Computed values

At the HSE06 level, a C–Ta defect pair (C_O–Ta_Zr) in monoclinic O2Zr [#14] shows a metastable ε(6+/5+) − E_v of 1.23 eV, a metastable E_c − ε(6+/5+) of 3.98 eV, a metastable ε(5+/4+) − E_v of 2.92 eV, a metastable E_c − ε(5+/4+) of 2.29 eV, a metastable ε(4+/3+) − E_v of 2.55 eV and a metastable E_c − ε(4+/3+) of 2.66 eV. According to r²SCAN+rVV10, the (102) surface of InSbS3 [Pnma] (ending in S over InSbS) has a calculated E_g,surf of 1.40 eV. At the HSE06 level, the HoRbSe2(0001) surface [#166] (half a layer of Rb termination above Se, from the bulk band edges) (remark: The ionisation energy lies outside the usual range, so it may be wrong; 4f levels left out) shows an electron affinity (EA) of -0.8 eV. According to HSE06, the AsO4Sb(011) surface [#11] (half a layer of O termination above AsO, half a layer of O and Sb, from the bulk band edges) has an electron affinity (EA) of 4.6 eV. According to r²SCAN+rVV10, the BiIn(101) surface [#129] (In termination above Bi) has an average surface stress (f_xx + f_yy)/2 (positive in tension) of 0.0 N/m. At the r²SCAN level, the BaO11Ta2V2(0001) surface [#166] (half a layer of Ba termination above O) shows an E_surf of 0.6 J/m2. At the r²SCAN+rVV10 with HSE06 band edges level, a Be interstitial in BeCd3Te4 [#121] (remark: further charges may be stable) shows a ZPL position for hole capture by a center of charge 0 of 1.49 eV, a lattice relaxation energy for hole capture by the 0 charge state of 0.54 eV, a vertical emission energy for radiative hole capture by the 0 state of 0.95 eV and an emission bandwidth at 300 K for hole capture by a center of charge 0 of 0.41 eV. At the r²SCAN with HSE06 band edges level, a C dopant on a N site in wurtzite InN [#186] (equilibrated with the crystal's decomposition phases) (remark: further charges may be stable) shows a formation energy (charge +1, Fermi level at VBM) of 3.24 eV, a formation energy (charge 0, Fermi level at VBM) of 3.17 eV and a formation energy (charge -1, Fermi level at VBM) of 3.89 eV. At the r²SCAN+U level, the (110) surface of CrTiMoO6 [P42nm] (ending in 3 O over Cr2Ti2Mo2O6) shows a position of filled surface states above the valence band edge of 0.38 eV and an average surface stress (f_xx + f_yy)/2 (positive in tension) of 1.1 N/m. According to HSE06, a Mg–Mg defect pair (Mg_Ga–Mg_Ga) in 3C-GaP has an E_bind ((Mg_Ga-Mg_Ga)^{-} from Mg_Ga^{-} + Mg_Ga^{-} + h⁺, positive if bound) of 0.03 eV and an E_bind ((Mg_Ga-Mg_Ga)^{2-} from Mg_Ga^{-} + Mg_Ga^{-}, positive if bound) of -0.34 eV. According to r²SCAN+U, the (110) surface of SrV3O7 [Pnma] (ending in O over V) has an E_surf of 0.9 J/m2. At the r²SCAN level, the ErIrSn(10-10) surface [#189] (Er termination above Ir) shows an average surface stress (f_xx + f_yy)/2 (positive in tension) of 1.7 N/m.